DFT results

DFT (r2SCAN) run on orthorhombic BeSc2TiO6 (Pnma) finished: formation energy = -3.50 eV/atom
r2SCAN+DMFT at 600 K with J = 1.2 eV, no U on the anions and a fixed double counting run on Mn3Fe2N3 (I4/mmm), j: 1.2, double counting: fixed, bands: r2scan, kelvin: 600, wavelength: 5000 finished: paramagnet's gap in DMFT's optics = 0.0 eV, reflectance at 5000 nm by DMFT = 79 %, absorption coefficient at 5000 nm by DMFT = 20.9 per μm, weight of the conductivity under 0.5 eV by DMFT, as a share of the bands' = 48 %, solar absorptance of a metal's flat surface by DMFT = 49 %, daylight transmittance of a metal's 10 nm film by DMFT = 36 %
hybrid DFT (HSE06) run on triclinic Ga2OF4 (P-1), temperature: 300 finished: lattice thermal conductivity in its best direction at 300 K by the Boltzmann equation in HSE06 = 2.80 W/(m K), mean lattice thermal conductivity with one isotope of each element at 300 K by the Boltzmann equation in HSE06 = 1.87 W/(m K), share of the heat-carrying phonons' scattering that is by four-phonon collisions at 300 K by the Boltzmann equation in HSE06 = 27.0 %, free path beyond which half of the heat is carried at 300 K by the Boltzmann equation in HSE06 = 2.4 nm, lattice thermal conductivity along a at 300 K by the Boltzmann equation in HSE06 = 1.88 W/(m K), lattice thermal conductivity along b at 300 K by the Boltzmann equation in HSE06 = 1.81 W/(m K)
hybrid DFT (HSE06) run on tetragonal Tl2InAlTe4 (P4/nbm) finished: theoretical least direct gap = 1.07 eV
hybrid DFT (HSE06) run on triclinic Na4WO5 (P-1) finished: theoretical band gap = 5.10 eV
DFT (r2SCAN) run on NaCuMgSiS4 (Pc) finished: formation energy = -1.07 eV/atom
hybrid DFT (HSE06) run on monoclinic Ba2Te7O16 (P2) finished: formation energy = -1.22 eV/atom
r2SCAN+U run on orthorhombic TlTiVO5 (Pnma) finished: volume = 13.4 Å³/atom
DFT (r2SCAN) run on tetragonal La2ZnO2 (I4/mmm) finished: contrast of the reflectance between polarisations at 633 nm = 4 points, mean ε2 of the transitions between bands from 800 to 2500 nm = 6.0, mean absorption of a small sphere in water from 700 to 1350 nm = 20.8 μm² per μm³, mean absorption of a small sphere in water from 400 to 700 nm = 20.9 μm² per μm³
DFT (r2SCAN) run on trigonal SrRhIrP2 (P3_221) finished: formation energy = -1.08 eV/atom
DFT (r2SCAN) run on monoclinic Zn3Se2S (Cc) finished: lattice thermal conductivity along a at 300 K by the Boltzmann equation in r2SCAN = 15.34 W/(m K), lattice thermal conductivity along b at 300 K by the Boltzmann equation in r2SCAN = 13.69 W/(m K), lattice thermal conductivity along c at 300 K by the Boltzmann equation in r2SCAN = 15.02 W/(m K), free path beyond which half of the heat is carried at 300 K by the Boltzmann equation in r2SCAN = 205.9 nm, mean lattice thermal conductivity with one isotope of each element at 300 K by the Boltzmann equation in r2SCAN = 15.11 W/(m K), share of the heat-carrying phonons' scattering that is by four-phonon collisions at 300 K by the Boltzmann equation in r2SCAN = 13.5 %
r2SCAN+U run on rhombohedral Ba12Ni11O33 (R32) (remark: the magnetic order is undecided) finished: net magnetic moment = 0.04 μB/atom
r2SCAN+rVV10, from the Fermi surface run on cubic SbTe (Fm-3m) finished: mean plasma frequency = 10.52 eV
DFT-LDA run on Be2Si8C9 (P-4m2) finished: reflectance at 58.4 nm by TDDFT = 35.4 %, reflectance at 30.4 nm by TDDFT = 0.73 %, depth of absorption at 58.4 nm by TDDFT = 11.6 nm, depth of absorption at 30.4 nm by TDDFT = 52.7 nm
r2SCAN+rVV10 run on monoclinic Sr3YO4 (P2/c) finished: formation energy = -3.05 eV/atom
DFT (r2SCAN) run on Pd2H3 (R-3c), (10-14) surface finished: surface energy = 0.31 J/m2
DFT (r2SCAN) run on PbBi4Ta2O11Te (Ima2) finished: shear modulus = 46 GPa, Young's modulus = 113 GPa
r2SCAN+rVV10 run on Sr2PaP3 (C2/c) finished: shear modulus = 42 GPa, Young's modulus = 105 GPa
r2SCAN+rVV10 run on tetragonal Hg2CdZnS4 (I-42m), temperature: 300 finished: lattice thermal conductivity along c at 300 K by the Boltzmann equation in r2SCAN = 0.68 W/(m K)
r2SCAN+U run on KCoMn2O6 (P-1) finished: net magnetic moment = 0.00 μB/atom
DFT (r2SCAN) run on cubic Li4RhPd6P6 (Im-3m) finished: volume = 14.2 Å³/atom
r2SCAN+U run on CuBe2CrO4 (P-3m1) finished: net magnetic moment = 0.00 μB/atom
DFT (r2SCAN) run on trigonal GaSnAsO6 (P312) finished: bulk modulus = 221 GPa
r2SCANh run on orthorhombic MgGaON (Pca2_1) finished: volume = 11.6 Å³/atom